rock-salt NaCl: theory against experiment

### Debye temperature
| source | value | notes |
|---|---|---|
| DFT (LDA) | 331.9 K | calculated |
| SCAN | 340 K | calculated |
| HSEsol | 318 K | calculated |
| DFT-PBEsol | 310.6 K | calculated |
| PBE0 | 313 K | calculated |
| DFT-HSE06 | 312 K | calculated |
| optB86b-vdW | 320 K | calculated |
| DFT-PBE | 302.5 K | calculated |
| PBE+D3 | 312.4 K | calculated |
| revPBE+D3 | 317 K | calculated |
| r²SCAN+D3 | 335 K | calculated |
| MS2 | 333 K | calculated |
| DFT-r2SCAN | 328 K | calculated |
| revTPSS | 309 K | calculated |
| measured | 281 K | representative value |
| measured | 280 K | halite |

### Bulk modulus
| source | value | notes |
|---|---|---|
| SevenNet-l3i5 (machine-learned potential) | 24.74 GPa | calculated |
| SevenNet-0 (machine-learned potential) | 25.58 GPa | calculated |
| PET-OMat, Reuss's bound at 300 K, on a structure that the potential relaxed and DFT didn't | 17.1 GPa | calculated |
| PBEsol, Reuss's bound at 300 K, on the crystal relaxed again in that | 22 GPa | calculated |
| DFT-HSE06 | 25 GPa | calculated |
| PET-OMAD, Reuss's bound at 300 K, on a structure that the potential relaxed and DFT didn't | 22.7 GPa | calculated |
| DFT (LDA) | 32.2 GPa | calculated |
| SCAN | 30.8 GPa | calculated |
| rev-vdW-DF2 | 26.2 GPa | calculated |
| PBE0 | 25.1 GPa | calculated |
| DFT-PBE | 23.77 GPa | calculated |
| HSE06+D3 | 30.3 GPa | calculated |
| optB88-vdW | 27.4 GPa | calculated |
| DFT-PBEsol | 25.99 GPa | calculated |
| measured | 23.8 GPa | adiabatic |
| measured | 25.2 GPa | halite |
| measured | 25 GPa | rocksalt, adiabatic |

### Thermal expansion at 300 K
| source | value | notes |
|---|---|---|
| DFT-PBEsol | 37.75 10⁻⁶/K | calculated |
| r²SCAN+rVV10, quasi-harmonic to first order | 33.9 10⁻⁶/K | calculated |
| PET-OMAD-S (machine-learned potential) | 36.99 10⁻⁶/K | calculated |
| DFT (LDA) | 32.02 10⁻⁶/K | calculated |
| DFT-PBE | 41.15 10⁻⁶/K | calculated |
| measured | 39 10⁻⁶/K | rock-salt, 300 K |
| measured | 41.1 10⁻⁶/K | 300 K |
| measured | 39.6 10⁻⁶/K | - |
| measured | 40 10⁻⁶/K | 300 K |